Relaxed structures from a DFT study of Si3H8 adsorbed on Co/Si-terminated CoSi(100) precovered with 3.4 CH2CHCH2 per nm²

They can include metastable forms and reference structures, such as a clean host or a free molecule. Learned potentials proposed many of the starting structures, and made any amorphous part.

A slab (C12Co48H28Si51), relaxed in rev-vdW-DF2 with the first 48 atoms held:
139
Lattice="12.4992 0 0 -3.1248 9.3744 0 0 0 27.5" pbc="T T F"
Co 0 2.219 6
Co 6.25 2.219 6
Co 3.125 5.344 6
Co 9.374 5.344 6
Co 0 8.469 6
Co 6.25 8.469 6
Si 0.983 0 6.055
Si 7.232 0 6.055
Si 4.107 3.125 6.055
Si 10.357 3.125 6.055
Si 0.983 6.25 6.055
Si 7.232 6.25 6.055
Si 4.687 0.58 6.874
Si 10.937 0.58 6.874
Co 2.468 1.562 6.929
Co 8.718 1.562 6.929
Si 1.562 3.704 6.874
Si 7.812 3.704 6.874
Co -0.657 4.687 6.929
Co 5.593 4.687 6.929
Si -1.562 6.829 6.874
Si 4.687 6.829 6.874
Co 2.468 7.812 6.929
Co 8.718 7.812 6.929
Co 4.687 2.468 8.21
Co 10.937 2.468 8.21
Co 1.562 5.593 8.21
Co 7.812 5.593 8.21
Co -1.562 8.718 8.21
Co 4.687 8.718 8.21
Si 0.58 1.562 8.264
Si 6.829 1.562 8.264
Si 3.704 4.687 8.264
Si 9.954 4.687 8.264
Si 0.58 7.812 8.264
Si 6.829 7.812 8.264
Co 5.344 0 9.138
Co 11.594 0 9.138
Si 3.125 0.983 9.084
Si 9.374 0.983 9.084
Co 2.219 3.125 9.138
Co 8.469 3.125 9.138
Si 0 4.107 9.084
Si 6.25 4.107 9.084
Co -0.906 6.25 9.138
Co 5.344 6.25 9.138
Si 3.125 7.232 9.084
Si 9.374 7.232 9.084
Co 0.03 2.225 10.412
Co 6.247 2.227 10.427
Co 3.163 5.346 10.417
Co 9.375 5.364 10.412
Co 0.011 8.488 10.418
Co 6.274 8.469 10.414
Si 0.979 0.002 10.505
Si 7.233 0.005 10.472
Si 4.104 3.108 10.524
Si 10.368 3.134 10.456
Si 7.228 6.25 10.517
Si 0.996 6.26 10.464
Si 4.679 0.556 11.338
Si 10.964 0.571 11.29
Co 8.711 1.577 11.291
Si 1.604 3.671 11.294
Si 7.819 3.691 11.301
Co -0.652 4.685 11.302
Si -1.563 6.814 11.288
Si 4.728 6.804 11.299
Co 2.463 1.526 11.414
Co 5.589 4.642 11.426
Co 2.452 7.837 11.355
Co 8.702 7.794 11.418
Co 11.004 2.498 12.544
Co 1.605 5.576 12.536
Co 4.69 2.364 12.629
Co 7.818 5.534 12.61
Co -1.561 8.655 12.575
Co 4.724 8.716 12.553
Si 6.843 1.524 12.822
Si 3.71 4.627 12.838
Si 9.946 4.691 12.779
Si 0.569 7.835 12.791
Si 0.604 1.484 12.869
Si 6.834 7.743 12.869
Si 9.451 0.919 13.335
Si 0.092 4.024 13.401
Si 3.205 7.095 13.393
Co 8.58 2.992 13.522
Co -0.858 6.143 13.451
Co 5.287 6.189 13.528
Co 8.373 9.366 13.513
Co 2.223 3.027 13.555
Si 6.391 3.95 13.607
Si 9.481 7.112 13.632
Co 2.388 9.226 13.719
Si 3.189 0.855 13.814
H 8.101 2.658 14.905
H -0.68 6.653 14.871
H 2.748 2.922 14.997
C 2.365 7.717 15.316
H -1.618 9.314 15.295
H 7.639 0.023 15.358
C 6.656 0.493 15.417
C 5.678 3.934 15.386
Si -1.049 4.944 15.372
C 4.912 5.221 15.382
C 8.088 8.518 15.419
C 11.587 0.488 15.521
H 5.025 3.063 15.496
Si 1.213 3.61 15.516
C 5.597 6.435 15.549
H 1.438 7.163 15.491
C 9.03 7.358 15.493
C 2.539 0.199 15.553
Si 9.445 3.66 15.559
H 3.84 5.167 15.598
H 7.031 8.298 15.567
H 6.665 1.543 15.704
H 3.238 7.149 15.675
H -0.118 8.576 15.653
C 2.384 9.11 15.699
H 0.095 0.77 15.815
H 10.835 1.225 15.796
H 6.658 6.367 15.786
H 8.586 6.468 15.956
H 5.096 7.314 15.962
H 9.953 7.605 16.042
H 4.68 0.164 16.246
H 6.464 3.921 16.159
H 1.808 4.76 16.274
H 8.516 4.532 16.363
H 0.701 2.618 16.497
H 9.784 2.6 16.574
H -0.657 5.467 16.739
C 2.545 0.871 16.892
H 4.316 2.077 16.915
C 3.432 1.713 17.437
H 1.687 0.596 17.523
H 3.29 2.085 18.453

A slab (C12Co48H28Si51), relaxed in rev-vdW-DF2 with the first 48 atoms held:
139
Lattice="12.4992 0 0 -3.1248 9.3744 0 0 0 27.5" pbc="T T F"
Co 0 2.219 6
Co 6.25 2.219 6
Co 3.125 5.344 6
Co 9.374 5.344 6
Co 0 8.469 6
Co 6.25 8.469 6
Si 0.983 0 6.055
Si 7.232 0 6.055
Si 4.107 3.125 6.055
Si 10.357 3.125 6.055
Si 0.983 6.25 6.055
Si 7.232 6.25 6.055
Si 4.687 0.58 6.874
Si 10.937 0.58 6.874
Co 2.468 1.562 6.929
Co 8.718 1.562 6.929
Si 1.562 3.704 6.874
Si 7.812 3.704 6.874
Co -0.657 4.687 6.929
Co 5.593 4.687 6.929
Si -1.562 6.829 6.874
Si 4.687 6.829 6.874
Co 2.468 7.812 6.929
Co 8.718 7.812 6.929
Co 4.687 2.468 8.21
Co 10.937 2.468 8.21
Co 1.562 5.593 8.21
Co 7.812 5.593 8.21
Co -1.562 8.718 8.21
Co 4.687 8.718 8.21
Si 0.58 1.562 8.264
Si 6.829 1.562 8.264
Si 3.704 4.687 8.264
Si 9.954 4.687 8.264
Si 0.58 7.812 8.264
Si 6.829 7.812 8.264
Co 5.344 0 9.138
Co 11.594 0 9.138
Si 3.125 0.983 9.084
Si 9.374 0.983 9.084
Co 2.219 3.125 9.138
Co 8.469 3.125 9.138
Si 0 4.107 9.084
Si 6.25 4.107 9.084
Co -0.906 6.25 9.138
Co 5.344 6.25 9.138
Si 3.125 7.232 9.084
Si 9.374 7.232 9.084
Co -0.004 2.23 10.421
Co 6.274 2.226 10.4
Co 3.134 5.362 10.406
Co 9.408 5.365 10.417
Co 0.01 8.475 10.408
Co 6.275 8.481 10.426
Si 4.103 3.142 10.457
Si 10.357 3.121 10.519
Si 0.98 6.232 10.5
Si 7.244 6.27 10.474
Si -2.156 9.37 10.502
Si 4.121 9.361 10.492
Si 4.709 0.572 11.259
Si 10.946 0.554 11.348
Co 2.445 1.564 11.316
Si 1.546 3.67 11.324
Si 7.844 3.68 11.289
Co 5.586 4.686 11.291
Si -1.527 6.798 11.322
Si 4.697 6.786 11.346
Co 2.465 7.786 11.345
Co 8.72 1.533 11.383
Co -0.656 4.66 11.399
Co 8.732 7.784 11.407
Co 4.737 2.476 12.52
Co 7.867 5.564 12.524
Co 10.929 2.442 12.618
Co 1.605 5.522 12.583
Co 4.695 8.642 12.58
Co -1.524 8.694 12.59
Si 6.854 1.513 12.766
Si 3.733 4.671 12.812
Si 0.628 7.758 12.794
Si 0.564 1.563 12.887
Si 9.99 4.632 12.881
Si 6.827 7.763 12.874
Si 3.196 0.885 13.367
Si 6.338 4.011 13.372
Co 2.243 9.31 13.426
Co 2.317 3.009 13.518
Co -0.788 6.189 13.533
Co 8.484 9.275 13.516
Co 8.386 3.064 13.553
Co 5.425 6.048 13.558
Si 9.533 7.084 13.579
Si 3.144 7.181 13.629
Si 9.455 0.855 13.66
Si 0.124 4.035 13.784
H 5.855 0.289 14.835
H 2.289 3.595 14.928
H -1.183 5.786 14.94
H 11.107 3.05 15.407
C 7.428 3.165 15.443
C 4.435 5.757 15.424
H 8.157 6.129 15.391
C 3.131 6.489 15.425
C 8.864 6.96 15.353
C 8.216 8.299 15.424
Si 1.112 9.194 15.402
C 12.061 0.117 15.54
C 8.806 0.987 15.493
Si 3.013 2.061 15.496
C 8.656 2.473 15.508
Si -0.205 7.227 15.527
H 7.843 0.466 15.596
H 0.264 2.497 15.643
H 6.502 2.589 15.561
C -0.366 3.391 15.574
H 2.279 5.816 15.553
C 5.611 6.496 15.561
H 0.643 0.087 15.682
H 4.434 4.693 15.676
H 5.497 7.565 15.746
H 7.163 8.334 15.686
H 9.5 3.035 15.906
H 7.397 4.17 15.874
H 11.558 0.981 15.968
H 6.494 6.035 15.997
H 4.249 2.664 16.097
H 9.643 6.81 16.109
H 3.096 7.258 16.215
H 9.499 0.634 16.27
H 0.671 6.441 16.437
H -1.281 7.702 16.46
H 2.041 1.82 16.611
H 4.846 0.024 16.779
C -0.262 4.151 16.835
H 0.753 4.325 17.214
H 10.167 4.458 17.244
C -1.297 4.602 17.56
H -1.144 5.144 18.494

A slab (C12Co48H28Si51), relaxed in rev-vdW-DF2 with the first 48 atoms held:
139
Lattice="12.4992 0 0 -3.1248 9.3744 0 0 0 27.5" pbc="T T F"
Co 0 2.219 6
Co 6.25 2.219 6
Co 3.125 5.344 6
Co 9.374 5.344 6
Co 0 8.469 6
Co 6.25 8.469 6
Si 0.983 0 6.055
Si 7.232 0 6.055
Si 4.107 3.125 6.055
Si 10.357 3.125 6.055
Si 0.983 6.25 6.055
Si 7.232 6.25 6.055
Si 4.687 0.58 6.874
Si 10.937 0.58 6.874
Co 2.468 1.562 6.929
Co 8.718 1.562 6.929
Si 1.562 3.704 6.874
Si 7.812 3.704 6.874
Co -0.657 4.687 6.929
Co 5.593 4.687 6.929
Si -1.562 6.829 6.874
Si 4.687 6.829 6.874
Co 2.468 7.812 6.929
Co 8.718 7.812 6.929
Co 4.687 2.468 8.21
Co 10.937 2.468 8.21
Co 1.562 5.593 8.21
Co 7.812 5.593 8.21
Co -1.562 8.718 8.21
Co 4.687 8.718 8.21
Si 0.58 1.562 8.264
Si 6.829 1.562 8.264
Si 3.704 4.687 8.264
Si 9.954 4.687 8.264
Si 0.58 7.812 8.264
Si 6.829 7.812 8.264
Co 5.344 0 9.138
Co 11.594 0 9.138
Si 3.125 0.983 9.084
Si 9.374 0.983 9.084
Co 2.219 3.125 9.138
Co 8.469 3.125 9.138
Si 0 4.107 9.084
Si 6.25 4.107 9.084
Co -0.906 6.25 9.138
Co 5.344 6.25 9.138
Si 3.125 7.232 9.084
Si 9.374 7.232 9.084
Co 0.031 2.22 10.412
Co 6.249 2.226 10.423
Co 3.16 5.349 10.415
Co 9.374 5.364 10.411
Co 0.007 8.489 10.424
Co 6.28 8.468 10.415
Si 7.235 0.004 10.471
Si 4.104 3.106 10.521
Si 10.367 3.128 10.456
Si 7.228 6.249 10.518
Si 0.992 6.267 10.458
Si -2.145 9.373 10.521
Si 4.679 0.554 11.337
Si 10.973 0.563 11.297
Co 8.715 1.569 11.294
Si 1.6 3.682 11.283
Si 7.816 3.685 11.3
Co -0.66 4.684 11.292
Si -1.559 6.816 11.295
Si 4.729 6.806 11.299
Co 2.45 7.84 11.345
Co 2.461 1.531 11.417
Co 5.585 4.643 11.421
Co 8.713 7.787 11.428
Co 11.004 2.49 12.546
Co 1.598 5.601 12.528
Co 4.688 2.361 12.623
Co 7.807 5.522 12.604
Co -1.55 8.655 12.613
Co 4.732 8.714 12.55
Si 6.841 1.523 12.815
Si 3.711 4.643 12.816
Si 9.937 4.685 12.778
Si 0.574 7.826 12.819
Si 0.615 1.482 12.894
Si 6.835 7.737 12.873
Si 9.467 0.913 13.344
Si 0.094 4.007 13.366
Si 3.196 7.106 13.386
Co 8.578 2.985 13.512
Co 2.215 3.086 13.517
Co -0.858 6.112 13.454
Co 5.274 6.189 13.539
Co 8.396 9.343 13.523
Si 6.372 3.939 13.615
Si 9.491 7.097 13.636
Co 2.39 9.224 13.716
Si 3.196 0.849 13.789
H 8.07 2.713 14.895
H 2.808 3.193 14.935
H -0.629 6.579 14.874
C 2.317 7.78 15.33
H 4.565 9.346 15.31
C 6.73 0.485 15.386
C 5.684 3.933 15.413
Si -1.036 4.904 15.389
C 4.886 5.202 15.385
C 8.046 8.45 15.406
C 11.717 0.356 15.549
Si 1.257 3.76 15.511
C 8.895 7.216 15.461
H 1.362 7.29 15.525
H 1.692 1.202 15.617
H 5.067 3.043 15.6
Si 9.489 3.577 15.554
H 3.81 5.122 15.566
C 5.523 6.438 15.57
H 3.16 7.145 15.649
H 6.973 8.338 15.567
C 2.685 0.745 15.677
H 6.791 1.536 15.66
C 2.432 9.165 15.705
H 8.347 6.313 15.754
H 6.574 6.41 15.847
H 0.257 0.431 15.851
H 11.086 1.187 15.856
H -1.012 8.022 15.896
H 4.98 7.297 15.969
H 1.799 5.02 16.114
H 4.76 0.278 16.247
H 3.288 1.49 16.23
H 6.498 3.982 16.155
H 9.736 7.336 16.159
H 8.589 4.411 16.432
C -0.568 8.855 16.442
H 9.851 2.461 16.496
H 0.992 2.807 16.636
H -0.735 5.475 16.761
C -0.232 8.675 17.725
H -0.394 7.718 18.224
H 3.344 0.1 18.32

A slab (C12Co48H28Si51), relaxed in rev-vdW-DF2 with the first 48 atoms held:
139
Lattice="12.4992 0 0 -3.1248 9.3744 0 0 0 27.5" pbc="T T F"
Co 0 2.219 6
Co 6.25 2.219 6
Co 3.125 5.344 6
Co 9.374 5.344 6
Co 0 8.469 6
Co 6.25 8.469 6
Si 0.983 0 6.055
Si 7.232 0 6.055
Si 4.107 3.125 6.055
Si 10.357 3.125 6.055
Si 0.983 6.25 6.055
Si 7.232 6.25 6.055
Si 4.687 0.58 6.874
Si 10.937 0.58 6.874
Co 2.468 1.562 6.929
Co 8.718 1.562 6.929
Si 1.562 3.704 6.874
Si 7.812 3.704 6.874
Co -0.657 4.687 6.929
Co 5.593 4.687 6.929
Si -1.562 6.829 6.874
Si 4.687 6.829 6.874
Co 2.468 7.812 6.929
Co 8.718 7.812 6.929
Co 4.687 2.468 8.21
Co 10.937 2.468 8.21
Co 1.562 5.593 8.21
Co 7.812 5.593 8.21
Co -1.562 8.718 8.21
Co 4.687 8.718 8.21
Si 0.58 1.562 8.264
Si 6.829 1.562 8.264
Si 3.704 4.687 8.264
Si 9.954 4.687 8.264
Si 0.58 7.812 8.264
Si 6.829 7.812 8.264
Co 5.344 0 9.138
Co 11.594 0 9.138
Si 3.125 0.983 9.084
Si 9.374 0.983 9.084
Co 2.219 3.125 9.138
Co 8.469 3.125 9.138
Si 0 4.107 9.084
Si 6.25 4.107 9.084
Co -0.906 6.25 9.138
Co 5.344 6.25 9.138
Si 3.125 7.232 9.084
Si 9.374 7.232 9.084
Co 0.027 2.218 10.412
Co 6.252 2.233 10.415
Co 3.162 5.361 10.418
Co 9.378 5.361 10.408
Co 0.017 8.489 10.413
Co 6.266 8.467 10.423
Si 4.106 3.121 10.507
Si 10.368 3.126 10.458
Si 7.226 6.248 10.508
Si 0.996 6.266 10.469
Si -2.142 9.371 10.499
Si 4.098 9.361 10.49
Si 4.683 0.562 11.335
Si 10.968 0.559 11.299
Co 8.712 1.569 11.29
Si 1.603 3.667 11.287
Si 7.825 3.689 11.3
Co -0.657 4.673 11.295
Si -1.552 6.81 11.284
Si 4.708 6.79 11.344
Co 2.466 1.522 11.409
Co 5.6 4.655 11.399
Co 2.475 7.792 11.395
Co 8.703 7.786 11.408
Co 11.007 2.482 12.549
Co 1.611 5.56 12.517
Co 4.691 2.447 12.595
Co 7.829 5.538 12.596
Co -1.563 8.651 12.563
Co 4.704 8.688 12.583
Si 6.852 1.559 12.798
Si 3.718 4.676 12.845
Si 9.953 4.682 12.778
Si 6.827 7.741 12.821
Si 0.585 7.842 12.807
Si 0.597 1.464 12.852
Si 9.435 0.9 13.34
Si 0.111 4.016 13.393
Co -0.84 6.128 13.43
Co 2.227 3.04 13.519
Co 8.595 2.986 13.52
Co 2.317 9.34 13.489
Co 8.35 9.342 13.543
Si 6.369 3.909 13.595
Co 5.367 6.17 13.575
Si 9.511 7.09 13.611
Si 3.196 7.078 13.659
Si 3.245 0.885 13.783
H 8.184 2.511 14.888
H 2.789 2.924 14.944
H -0.698 6.635 14.854
C 6.46 0.288 15.334
H 1.39 0.366 15.286
H 1.335 6.882 15.338
H 4.357 9.282 15.278
C 5.929 4.011 15.448
Si -1.004 4.928 15.37
C 2.339 7.32 15.4
C 8.057 8.353 15.41
C 2.467 0.334 15.497
Si 1.247 3.569 15.505
Si 9.502 3.631 15.543
C 6.166 5.481 15.453
H 7.2 5.808 15.522
C 9.15 7.345 15.483
H 7.04 7.965 15.47
C 2.246 8.805 15.496
C 11.35 0.353 15.59
H 4.867 3.79 15.62
C 5.106 6.361 15.633
H -0.445 8.625 15.576
H 6.379 1.318 15.684
H 10.487 0.959 15.859
H -2.433 7.775 15.913
H -0.205 0.759 15.956
H 4.184 5.894 15.968
H 5.248 7.395 15.957
H 1.394 9.206 16.029
H 6.572 3.447 16.139
H 8.891 6.445 16.057
H 1.866 4.649 16.334
H 2.82 6.877 16.284
H 0.722 2.514 16.414
H 8.59 4.469 16.396
H 4.524 2.02 16.514
H 9.889 2.574 16.54
H -0.615 5.475 16.727
C 2.703 0.977 16.829
C 3.723 1.757 17.203
H 1.931 0.754 17.579
H 3.793 2.156 18.217

A slab (C12Co48H28Si51), relaxed in rev-vdW-DF2 with the first 48 atoms held:
139
Lattice="12.4992 0 0 -3.1248 9.3744 0 0 0 27.5" pbc="T T F"
Co 0 2.219 6
Co 6.25 2.219 6
Co 3.125 5.344 6
Co 9.374 5.344 6
Co 0 8.469 6
Co 6.25 8.469 6
Si 0.983 0 6.055
Si 7.232 0 6.055
Si 4.107 3.125 6.055
Si 10.357 3.125 6.055
Si 0.983 6.25 6.055
Si 7.232 6.25 6.055
Si 4.687 0.58 6.874
Si 10.937 0.58 6.874
Co 2.468 1.562 6.929
Co 8.718 1.562 6.929
Si 1.562 3.704 6.874
Si 7.812 3.704 6.874
Co -0.657 4.687 6.929
Co 5.593 4.687 6.929
Si -1.562 6.829 6.874
Si 4.687 6.829 6.874
Co 2.468 7.812 6.929
Co 8.718 7.812 6.929
Co 4.687 2.468 8.21
Co 10.937 2.468 8.21
Co 1.562 5.593 8.21
Co 7.812 5.593 8.21
Co -1.562 8.718 8.21
Co 4.687 8.718 8.21
Si 0.58 1.562 8.264
Si 6.829 1.562 8.264
Si 3.704 4.687 8.264
Si 9.954 4.687 8.264
Si 0.58 7.812 8.264
Si 6.829 7.812 8.264
Co 5.344 0 9.138
Co 11.594 0 9.138
Si 3.125 0.983 9.084
Si 9.374 0.983 9.084
Co 2.219 3.125 9.138
Co 8.469 3.125 9.138
Si 0 4.107 9.084
Si 6.25 4.107 9.084
Co -0.906 6.25 9.138
Co 5.344 6.25 9.138
Si 3.125 7.232 9.084
Si 9.374 7.232 9.084
Co 0.021 2.243 10.418
Co 6.27 2.242 10.418
Co 3.143 5.348 10.416
Co 9.393 5.347 10.416
Co 0.013 8.469 10.417
Co 6.261 8.467 10.417
Si 4.112 3.146 10.488
Si 10.361 3.146 10.488
Si 0.981 6.232 10.501
Si 7.231 6.23 10.501
Si -2.143 9.368 10.481
Si 4.107 9.366 10.483
Si 4.701 0.575 11.269
Si 10.949 0.574 11.264
Co 2.474 1.556 11.311
Co 8.725 1.552 11.312
Si 1.582 3.672 11.346
Si 7.834 3.668 11.348
Si -1.556 6.804 11.338
Si 4.696 6.801 11.341
Co 2.471 7.765 11.325
Co 8.721 7.761 11.322
Co -0.655 4.679 11.373
Co 5.596 4.676 11.372
Co 4.754 2.491 12.567
Co 11.005 2.49 12.566
Co 1.592 5.534 12.599
Co 7.844 5.532 12.6
Co -1.559 8.716 12.569
Co 4.69 8.712 12.574
Si 0.611 1.561 12.822
Si 6.859 1.557 12.821
Si 0.587 7.767 12.82
Si 6.837 7.763 12.821
Si 3.72 4.668 12.867
Si 9.969 4.668 12.871
Co 2.19 9.348 13.332
Co 8.446 9.346 13.316
Si 3.228 0.882 13.402
Si 9.486 0.875 13.404
Co -0.859 6.167 13.517
Co 5.399 6.155 13.52
Co 2.302 2.966 13.569
Co 8.559 2.958 13.569
Si 3.145 7.197 13.565
Si 9.398 7.2 13.566
Si 0.046 4.043 13.67
Si 6.306 4.036 13.672
C 8.754 2.236 15.539
C 2.499 2.274 15.543
C 8.005 3.431 15.495
C 0.234 3.492 15.521
C 1.735 3.458 15.494
C 6.503 3.475 15.518
C -1.727 6.242 15.492
C 4.533 6.192 15.487
C 5.826 6.733 15.47
C -0.433 6.779 15.454
C 3.305 7.049 15.48
C 9.532 7.086 15.489
H -0.306 7.863 15.539
H -0.193 2.483 15.637
H 6.073 2.467 15.62
H 5.95 7.814 15.581
H 2.236 4.401 15.734
H 1.992 1.336 15.796
H 8.23 1.303 15.776
H 8.514 4.366 15.75
H 4.397 5.144 15.768
H 10.644 5.195 15.782
H 6.668 6.136 15.817
H 0.41 6.187 15.81
H 3.543 2.336 15.857
H 9.796 2.273 15.869
H 3.5 8.049 15.894
H 9.692 8.08 15.933
H 2.443 6.601 15.991
H 8.676 6.603 15.976
H 4.946 0.238 16.203
H 6.097 4.129 16.305
H -0.172 4.158 16.297
Si 4.942 0.368 17.706
H -1.31 9.025 17.93
H 5.001 9.311 17.86
H 4.84 1.828 18.024
H 0.132 7.152 18.503
Si -0.041 8.631 18.616
Si 3.797 8.887 18.639
H 3.756 7.395 18.675
H 7.059 0.02 20.038
H -0.154 8.986 20.063

A slab (C12Co48H28Si51), relaxed in rev-vdW-DF2 with the first 48 atoms held:
139
Lattice="12.4992 0 0 -3.1248 9.3744 0 0 0 27.5" pbc="T T F"
Co 0 2.219 6
Co 6.25 2.219 6
Co 3.125 5.344 6
Co 9.374 5.344 6
Co 0 8.469 6
Co 6.25 8.469 6
Si 0.983 0 6.055
Si 7.232 0 6.055
Si 4.107 3.125 6.055
Si 10.357 3.125 6.055
Si 0.983 6.25 6.055
Si 7.232 6.25 6.055
Si 4.687 0.58 6.874
Si 10.937 0.58 6.874
Co 2.468 1.562 6.929
Co 8.718 1.562 6.929
Si 1.562 3.704 6.874
Si 7.812 3.704 6.874
Co -0.657 4.687 6.929
Co 5.593 4.687 6.929
Si -1.562 6.829 6.874
Si 4.687 6.829 6.874
Co 2.468 7.812 6.929
Co 8.718 7.812 6.929
Co 4.687 2.468 8.21
Co 10.937 2.468 8.21
Co 1.562 5.593 8.21
Co 7.812 5.593 8.21
Co -1.562 8.718 8.21
Co 4.687 8.718 8.21
Si 0.58 1.562 8.264
Si 6.829 1.562 8.264
Si 3.704 4.687 8.264
Si 9.954 4.687 8.264
Si 0.58 7.812 8.264
Si 6.829 7.812 8.264
Co 5.344 0 9.138
Co 11.594 0 9.138
Si 3.125 0.983 9.084
Si 9.374 0.983 9.084
Co 2.219 3.125 9.138
Co 8.469 3.125 9.138
Si 0 4.107 9.084
Si 6.25 4.107 9.084
Co -0.906 6.25 9.138
Co 5.344 6.25 9.138
Si 3.125 7.232 9.084
Si 9.374 7.232 9.084
Co -0.001 2.231 10.417
Co 6.276 2.228 10.403
Co 3.131 5.361 10.407
Co 9.406 5.364 10.414
Co 0.012 8.473 10.406
Co 6.273 8.488 10.428
Si 4.103 3.14 10.456
Si 10.357 3.119 10.517
Si 0.98 6.23 10.502
Si 7.242 6.273 10.474
Si -2.153 9.367 10.499
Si 4.119 9.365 10.499
Si 4.711 0.568 11.26
Si 10.955 0.552 11.344
Co 2.444 1.56 11.313
Si 1.547 3.669 11.326
Si 7.847 3.683 11.291
Co 5.582 4.689 11.288
Si -1.529 6.795 11.32
Si 4.695 6.79 11.348
Co 2.466 7.782 11.344
Co 8.719 1.532 11.405
Co -0.655 4.659 11.394
Co 8.733 7.783 11.402
Co 4.728 2.467 12.518
Co 7.866 5.575 12.522
Co 10.945 2.44 12.608
Co 1.601 5.519 12.591
Co 4.699 8.646 12.586
Co -1.52 8.687 12.586
Si 6.849 1.519 12.804
Si 3.728 4.671 12.81
Si 0.628 7.747 12.798
Si 0.573 1.56 12.879
Si 9.995 4.633 12.879
Si 6.824 7.766 12.878
Si 6.323 4.012 13.345
Si 3.192 0.878 13.367
Co 2.24 9.3 13.424
Co 2.317 3.006 13.516
Co 8.388 3.084 13.518
Co -0.798 6.176 13.538
Co 8.504 9.269 13.507
Si 9.494 0.86 13.639
Co 5.422 6.039 13.57
Si 9.531 7.084 13.582
Si 3.15 7.18 13.629
Si 0.109 4.018 13.788
H 5.857 0.24 14.836
H 2.289 3.592 14.928
H -1.199 5.757 14.937
H 8.075 6.185 15.344
C 8.822 6.976 15.344
C 7.958 2.176 15.378
C 4.399 5.729 15.422
C 3.151 6.549 15.441
C 8.217 8.334 15.428
Si 1.102 9.179 15.397
C 12.104 0.124 15.529
C 8.831 0.964 15.459
H 6.882 2.011 15.505
Si 3.029 2.062 15.489
H 11.108 3.067 15.524
C 8.431 3.489 15.539
Si -0.234 7.225 15.528
H 0.257 2.447 15.577
C -0.336 3.368 15.583
H 4.31 4.655 15.602
H 2.262 5.941 15.637
C 5.637 6.341 15.605
H 0.687 0.059 15.654
H 8.258 0.069 15.741
H 7.171 8.408 15.719
H 7.723 4.262 15.839
H 9.455 3.682 15.855
H 5.643 7.401 15.86
H 11.635 1.002 15.963
H 6.46 5.761 16.016
H 4.292 2.643 16.056
H 9.57 6.774 16.121
H 9.656 1.105 16.176
H 3.203 7.356 16.19
H -1.324 7.7 16.443
H 0.622 6.439 16.456
H 2.074 1.829 16.62
H 4.833 0.023 16.773
C -0.056 4.082 16.847
H 0.997 4.322 17.045
H 10.474 4.169 17.657
C -0.964 4.397 17.781
H -0.675 4.899 18.706

A slab (C12Co48H28Si51), relaxed in rev-vdW-DF2 with the first 48 atoms held:
139
Lattice="12.4992 0 0 -3.1248 9.3744 0 0 0 27.5" pbc="T T F"
Co 0 2.219 6
Co 6.25 2.219 6
Co 3.125 5.344 6
Co 9.374 5.344 6
Co 0 8.469 6
Co 6.25 8.469 6
Si 0.983 0 6.055
Si 7.232 0 6.055
Si 4.107 3.125 6.055
Si 10.357 3.125 6.055
Si 0.983 6.25 6.055
Si 7.232 6.25 6.055
Si 4.687 0.58 6.874
Si 10.937 0.58 6.874
Co 2.468 1.562 6.929
Co 8.718 1.562 6.929
Si 1.562 3.704 6.874
Si 7.812 3.704 6.874
Co -0.657 4.687 6.929
Co 5.593 4.687 6.929
Si -1.562 6.829 6.874
Si 4.687 6.829 6.874
Co 2.468 7.812 6.929
Co 8.718 7.812 6.929
Co 4.687 2.468 8.21
Co 10.937 2.468 8.21
Co 1.562 5.593 8.21
Co 7.812 5.593 8.21
Co -1.562 8.718 8.21
Co 4.687 8.718 8.21
Si 0.58 1.562 8.264
Si 6.829 1.562 8.264
Si 3.704 4.687 8.264
Si 9.954 4.687 8.264
Si 0.58 7.812 8.264
Si 6.829 7.812 8.264
Co 5.344 0 9.138
Co 11.594 0 9.138
Si 3.125 0.983 9.084
Si 9.374 0.983 9.084
Co 2.219 3.125 9.138
Co 8.469 3.125 9.138
Si 0 4.107 9.084
Si 6.25 4.107 9.084
Co -0.906 6.25 9.138
Co 5.344 6.25 9.138
Si 3.125 7.232 9.084
Si 9.374 7.232 9.084
Co 0.017 2.237 10.425
Co 6.273 2.24 10.409
Co 3.132 5.345 10.416
Co 9.384 5.339 10.425
Co 0.019 8.483 10.414
Co 6.276 8.49 10.402
Si 0.987 0.019 10.474
Si 7.243 0.021 10.464
Si 4.104 3.123 10.499
Si 10.359 3.121 10.507
Si 0.98 6.233 10.496
Si 7.229 6.234 10.493
Si 4.713 0.547 11.297
Si 1.576 3.679 11.331
Si 7.813 3.681 11.347
Si -1.538 6.804 11.288
Si 4.707 6.818 11.277
Co 2.467 7.803 11.31
Co 8.712 7.796 11.304
Si 10.958 0.537 11.35
Co 2.472 1.532 11.388
Co 8.72 1.551 11.353
Co -0.653 4.659 11.406
Co 5.574 4.678 11.37
Co -1.516 8.706 12.535
Co 4.749 8.714 12.521
Co 4.717 2.389 12.558
Co 10.958 2.396 12.592
Co 1.578 5.587 12.605
Co 7.804 5.573 12.608
Si 6.858 1.545 12.823
Si 9.958 4.62 12.846
Si 0.593 7.787 12.823
Si 6.843 7.807 12.813
Si 0.59 1.503 12.875
Si 3.722 4.626 12.866
Si 3.217 7.124 13.389
Si 9.48 7.098 13.373
Co 2.25 3.038 13.483
Co 8.486 3.025 13.516
Co -0.926 6.205 13.514
Co 5.323 6.217 13.518
Co 8.578 9.144 13.549
Co 2.344 9.224 13.502
Si 3.278 0.82 13.606
Si 9.428 0.928 13.618
Si 0.089 3.958 13.622
Si 6.216 4.049 13.621
H 6.058 6.11 14.844
H 5.49 0.487 14.886
C 9.494 0.32 15.435
C 2.077 2.234 15.441
C 7.546 2.761 15.427
C 6.204 3.417 15.435
C -0.32 5.684 15.439
C 7.62 8.872 15.413
C 11.979 0.147 15.548
C 2.871 0.973 15.474
C 2.675 3.499 15.45
C 8.714 3.524 15.51
C -0.407 4.199 15.477
C -1.413 6.556 15.525
H 5.405 2.683 15.591
H 3.747 3.575 15.613
H 11.067 3.862 15.619
H 0.678 6.107 15.577
Si 4.545 6.663 15.649
H 7.541 7.803 15.638
Si 2.695 8.323 15.631
H 7.59 1.704 15.689
H 1.025 2.152 15.694
H 8.632 4.601 15.685
H 5.477 9.108 15.674
H 11.95 1.216 15.772
H 2.115 4.374 15.776
H -1.221 7.6 15.773
H 2.318 0.122 15.888
H 9.61 3.05 15.906
H 10.117 6.17 15.859
H -2.775 8.984 15.921
H 3.805 1.091 16.045
H 1.419 7.719 16.142
H 9.574 1.129 16.176
H 0.236 3.751 16.245
H 6.126 4.204 16.201
H 4.011 5.507 16.426
H 5.445 7.33 16.655
Si 6.342 0.038 17.681
H 7.731 0.566 17.816
H 5.386 1.16 17.955
H 3.011 8.355 18.718
